DFT results

O-deficient orthorhombic Pca2_1 ZrO2 with uncompensated vacancies on 1.56% of the O sites, (001) film at -2% biaxial strain, Zr32O63 cell by r2SCAN+rVV10 → average dynamical charge of Zr, Born (transverse) 5.34 e, average dynamical charge of O, Born (transverse) -2.71 e
N-adsorbed Cu(100) (θ = 3.9 N/nm², initially adsorbate-free surface), reaction N(g) → N(surface), 1.01 nm² cell by r2SCAN+rVV10 (remark: this method missed its lab check) → cumulative average reaction energy up to this coverage, starting from zero -4.74 eV
a (001) superlattice of rutile TiO2 and GeO2, 1 and 3 cation planes in turn, stress-free, space group Cmmm, the ideal rutile cell's axes a ≤ b by PBEsol (remark: the same calculation in PBEsol on the r2SCAN+rVV10 structure missed its lab check) → ion-clamped dielectric constant in the a direction 4.98, bb component of the electronic dielectric tensor 4.98, optical dielectric constant along the c axis 5.65
extra zinc atom in CH2-bridged organosilicate glass (SiCOH) with a CH2 bridge fraction of 0.25, Fermi level at mid-gap by r2SCAN (remark: not checked against measurements; the glass is a bond-switching model; no lower charge was tried) → energetically favored charge state 0.00 e
iridium (Fm-3m), unsupported 0.68-nm-thick nanosheet with (110) faces, made, 5 atomic layers, with 9.5 Cl atoms/nm² adsorbed in an ordered layer on the top face by RPBE on rescaled r2SCAN geometries (remark: this method missed its lab check on elements' work functions) → WF (avg. of top and bottom faces) 5.37 eV
reaction RuO(PhEt)* → RuO* + PhEt* on Ru(10-15), PhEt: ethylbenzene by harmonic transition-state theory on optB88-vdW//rev-vdW-DF2 (remark: the same calculation in rev-vdW-DF2 missed its lab check on barriers; the barrier may be too low, as DFT didn't follow the whole path) → log10 k_fwd (s⁻¹) at 200 °C 9.9, log10 k_fwd (s⁻¹) at 300 °C 10.4, log10 k_fwd (s⁻¹) at 400 °C 10.8, log₁₀(k_−1/s⁻¹), reverse step, per site with θ = 1 for each reacting adsorbate, T = 300 °C 7.9
bare CoSi2(111) slab whose topmost trilayer is Si–Co–Si, S atom (bonded to 2 H, and to Co of the surface) of intact adsorbed H2S, coverage 0.91 per nm² by r2SCAN ΔSCF on r2SCAN+rVV10 geometries (remark: not checked against measurements; at best metastable, as a reacted form is lower) → S 2p3/2 binding energy shift relative to S bonded to 2 H in gas-phase H2S, with the work function of the adsorbate-free surface added -1.04 eV, initial-state component of the S 2p3/2 XPS chemical shift with respect to S coordinated by 2 H in gaseous H2S, after addition of the adsorbate-free substrate's work function 2.56 eV, final-state (FS) term of the S 2p3/2 CLS (ref. S bound to 2 H in H2S gas, adsorbate-free surface WF added) -3.60 eV
Zr(OH)2F-OZr(OH)3 in water, before any attack on the bond shown by the dash by B3LYP-D4/C-PCM → Zr(central)–O(leaving) bond length 1.962 Å
the gas-phase reaction SnHI3 → SnI3 + H by r2SCAN-D4//PBE0-D3(BJ) → bond strength as the dissociation enthalpy at T = 298 K 246.9 kJ mol⁻¹
amorphous form of InGaZnO4, In atom (neighbours O at 2.05, 2.09, 2.13, 2.13 and 2.22 Å; nearest metal Zn at 2.95 Å; 2.86 Å from the defect) at interstitial H (charge 0; as H on metal; nearest metals Zn at 1.7 Å, In at 1.9 Å, Ga at 2.8 Å, Zn at 2.8 Å and In at 2.9 Å) by LAK on r2SCAN geometries (remark: a learned potential made the glass; the structure isn't a minimum in HSE06; this form is never the stable one in HSE06) → N_s↑ − N_s↓ in the atom's PAW sphere -0.001 electrons, p spin population ρ_p inside the atom's PAW sphere -0.002 electrons, atomic d spin population ρ_d within the PAW radius 0.000 electrons
cubic diamond (carbon), Ir_C center, charge +1, no free-carrier scattering by HSE06 (partly with r2SCAN force constants) + T-matrix and Boltzmann transport (remark: the same calculation in r2SCAN missed its lab check on dopants that give free carriers; from a small supercell, whose images affect the defect strongly) → defect density required to reduce the lattice thermal conductivity by 10% at 300 K 1.1e+18 cm⁻³, defect density required to reduce the lattice thermal conductivity by 50% at 300 K 1.8e+19 cm⁻³
cuprite (cuprous oxide), N_O–N_O pair, charge -1, D2d symmetry, local vibrational mode: the 3rd highest of 3, shared by the defect's N and N, 2-fold degenerate by PBEsol at r2SCAN's lattice (remark: its lab check passed, but had no case like this) → wave number within the harmonic approximation 692 cm^-1
amorphous HfO2 with 6.7 OH per 100 Å² of surface, reaction O-[C5H13O2Si]* + HfCp(NMe2)3 → O-Hf(C5H5)(NMe2)2* + [C5H13O2Si]NMe2* (HfCp(NMe2)3 = (cyclopentadienyl)tris(dimethylamido)hafnium) at a full inhibitor layer of trimethoxy(propyl)silane (bound by Si(nPr)(OMe)3 + H* → SiC5H13O2* + CH4O; 2.5 per nm²), less one molecule per cell,, 1.19 nm² cell, gas at 10 Pa by transition-state theory on r2SCAN+rVV10 (remark: not checked against measurements; a by-product's leaving isn't counted; a higher saddle may lie on the way; an unconfirmed saddle; one patch of a glass that a learned potential made; other bonds change too; the product can fall back, so it assumes a further step that takes 1 s; with estimated vibrations) → lg(r_net / s⁻¹) per site, competing pathways excluded, T = 150 °C -18.6, lg(r_net / s⁻¹) per site, competing pathways excluded, T = 250 °C -18.3, lg(r_net / s⁻¹) per site, competing pathways excluded, T = 350 °C -18.3
otherwise hydrogen-covered germanium (110) surface, reaction SiH2Cl* + H* → SiH2* + HCl(g) (elimination from an adsorbed fragment; the group's Cl leaves with the other site's H) at two bonded surface atoms (Ge-SiH2Cl and Ge-H), 1.36 nm² cell by transition-state theory on HSE06-D3(BJ)//r2SCAN+rVV10 (remark: not checked against measurements; the products lie above the transition state) → log10(k/s⁻¹) at 300 °C -7.0, log10(k/s⁻¹) at 400 °C -4.1, log10(k/s⁻¹) at 500 °C -1.9
reaction of [RuF2(H2O)4]⁺ with F⁻ in water to give dissolved [RuF3(H2O)3] and H2O by r2SCAN-D4/SMD//B3LYP-D4 with no outer waters (remark: the same calculation in ωB97M-V/SMD missed its lab check; the method's mean absolute error on like measurements is 8.8 log units) → log K for binding at 25 °C 15.6
tetragonal (P42/nmc) ZrO2 with Al on 6.25% of the cation sites and compensating vacancies on 1.56% of the O sites, clamped to the polar phase's (001) plane at 0% biaxial strain, in its own lowest orientation, one quasi-random Zr30Al2O63 cell by r2SCAN+rVV10 → effective CN of Al 4.0, average length of bonds to Al 1.813 Å, effective CN of Zr 6.3, average length of bonds to Zr 2.138 Å, effective CN of O 3.1, average length of bonds to O 2.111 Å
gas-phase dissociative ionization e⁻ + ZnMe(iPr) → Zn(iPr)⁺ + CH3 + 2 e⁻ by B2GP-PLYP-D3(BJ)//ωB97X-D3(BJ) (remark: not checked against measurements) → thermochemical reaction threshold ΔE(0 K) 9.62 eV
elementary step CF3CO* → CF3* + CO* on Rh(111) at an O precoverage of 6.0 nm⁻², 1.01 nm² cell by harmonic transition-state theory on optB88-vdW//rev-vdW-DF2 (remark: the same calculation in rev-vdW-DF2 missed its lab check on clean surfaces' barriers; the layer rearranges into a higher form than its reference, and a lower one may exist) → log10 k_fwd (s⁻¹) at 200 °C -2.5, log10 k_fwd (s⁻¹) at 300 °C 0.5, log10 k_fwd (s⁻¹) at 400 °C 2.6, log₁₀(k_−1/s⁻¹), reverse step, per site with θ = 1 for each reacting adsorbate, T = 300 °C -9.4
interface of fcc Al(111) with overlying CsCl-type RhAl(110), listed from the bottom up, matched at 13:7 surface cells, strained by up to 1.3%, close-packed rows parallel by r2SCAN (remark: this method missed its lab check; an idealized interface) → work of adhesion between lower Al and upper RhAl 2.75 J m⁻²
Si(100)(2×1)-H, one H atop each dimer atom, etch step (*Si)SiCl3 + HCl(g) → *SiH + SiCl4(g) (HCl breaking the last Si-Si back bond; once the site has reacted with 2 HCl), 1.18 nm² cell by r2SCAN+rVV10 (remark: other bonds change too) → length of the Si–H bond formed in the reaction, in the product geometry 1.48 Å
O-vacancy defect with NH added, near the a-Al2O3/a-InGaZnO4 heterointerface, 0.2 Å into the amorphous InGaZnO4 from interface 1 by HISS (remark: one site in one model; not checked against measurements) → binding energy (positive if bound) relative to a free NH radical, charge +1 before and after 3.47 eV, binding energy (positive if bound) relative to a free NH radical, charge 0 before and after 4.49 eV, energy needed to detach the bound NH as a free radical when the Fermi level lies at the conduction band minimum (CBM) of amorphous InGaZnO4 4.49 eV
clean TiN(100), reaction MoOF4 → MoOF3* + F* at a full inhibitor layer of bis(dimethylamino)dimethylsilane (bound by SiMe2(NMe2)2 → SiC4H12N* + C2H6N*; 1.1 per nm²), 1.78 nm² cell by r2SCAN+rVV10 (remark: its electronic state is in doubt) → reacting Mo-F distance at the transition state 3.02 Å, reacting Mo-Ti distance at the transition state 2.63 Å, reacting F-Ti distance at the transition state 2.13 Å
intermetallic Al3Hf (I4/mmm), V_Al center, the 4d Al site, D022 structure by LAK + defect scattering theory (remark: not checked against measurements) → Tr(Δρ_0)/(3c) (c → 0) 19.3 μΩ cm per at.%
α-quartz silica (P3_221), Ga_Si center, charge +1, spin 1, about C1 symmetry, nucleus: O with 1 Si at 1.61 Å and 1 Ga at 1.74 Å, 2.86 Å from the atom with the most spin by r2SCAN on HSE06 geometries (remark: HSE06, which gave the structure, may spread the hole too far) → e²qQ/h for ¹⁷O -4.82 MHz, Voronoi spin population of the atom 0.156 electrons
beta-silicon nitride, V_N–V_Si pair, charge +1, spin 1, on the N site with 3 Si at a mean 1.73 Å, about C1 symmetry, nucleus: N with 2 Si at 1.69 to 1.70 Å, with the most spin by DD-PBE0 on HSE06 geometries → isotropic part of the nitrogen-14 hyperfine tensor 20.5 MHz, ¹⁴N dipolar HFCC A_dip (A∥ = A_iso + 2A_dip) 18.1 MHz, e²Qq/h (¹⁴N) 5.16 MHz, Voronoi spin population of the atom 0.806 electrons
a 4-atom Ta cluster on bare TaC(100), lowest flat-lying form by r2SCAN+rVV10 → closest Ta···Ta contact within the cluster 2.62 Å, d_min(C_surf) 2.03 Å, total Bader charge of the cluster 1.28 e, Σm_Hirshfeld over the cluster atoms (spin only) 0.0 Bohr magnetons, cluster–support adhesion energy, E_adh (gas-phase cluster fixed in the adsorbed geometry as reference, positive for binding) 15.03 eV
4H-SiC (P63mc), interstitial Ni, 4H polytype, neutral, 1e20 defects/cm³, averaged over directions by PBEsol (partly with r2SCAN force constants) + T-matrix and Boltzmann transport (remark: the same calculation in r2SCAN missed its lab check; from a small supercell, whose images affect the defect strongly) → lattice contribution to the thermal conductivity at 200 K 297 W/m·K, lattice contribution to the thermal conductivity at 400 K 135 W/m·K, lattice contribution to the thermal conductivity at 600 K 91.6 W/m·K
reaction Ti(CH3)2Cp2(g) + 2 SiH3N(CH3)2(g) → TiSi2(s) + 2 CH3NCH2(g) + 6 C2H4(g) by ωB97M(2) with measured sublimation enthalpies and rev-vdW-DF2's formation energy of the solid (remark: the same calculation in ωB97M-V missed its lab check) → ΔH_298K for the reaction 3.51 eV
the reactant complex of the gas-phase reaction Hf(CH3CH(CH3)O)4 + SiH3OH → Hf(CH3CH(CH3)O)3(OSiH3) + CH3CH(CH3)OH, singlet; second reactant: a molecular model of a lone silanol, in its smallest model; surface modeled: silica by ωB97X-D3(BJ) → S_rel (298 K, 1 bar, separated reactants as zero) -222.8 J/(mol K), r(O–Si) for the extra bond linking the two reactants 1.97 Å, Mayer bond order of the additional O–Si bond between the two reactants 0.50, Hirshfeld charge of the first reactant fragment 0.07 e
SnH2 + SiH3 dissociation channel of the isolated SnH2(SiH3) molecule by B2GP-PLYP-D3(BJ)//ωB97X-D3(BJ) (remark: not checked against measurements) → bond dissociation energy at 0 K 1.75 eV
amorphous In-Ga-Zn oxide (In:Ga:Zn = 5:1:6), Zn atom (neighbours O at 1.98, 1.99, 2.15 and 2.16 Å; H at 1.74 Å; nearest metal Zn at 2.60 Å; 1.74 Å from the defect) at interstitial H (charge -1; as H on metal; nearest metals Zn at 1.7 Å, Zn at 1.7 Å, Zn at 1.8 Å, In at 2.9 Å and Zn at 3.3 Å) by HSE06 ΔSCF on r2SCAN geometries (remark: not checked against measurements; a learned potential made the glass; usually not the lowest form at this charge; includes a lasting rearrangement of the glass; without the cell's charged background, about 0.2 eV higher per unit of positive charge) → Zn 2p binding energy relative to the average for zinc in the defect-free film 0.17 eV
h-boron nitride (P6_3/mmc), Be_B center by r2SCAN+rVV10 → number of singly occupied orbitals in the 0 charge state 1, number of singly occupied orbitals in the -1 charge state 0.0